DFT results

HSE run on baddeleyite-type HfO2, hafnium-site aluminum next to hafnium-site calcium (remark: the host may rearrange around Al_Hf–Ca_Hf(-1)) finished: net magnetic moment of the defect with charge -1 = 0 μ_B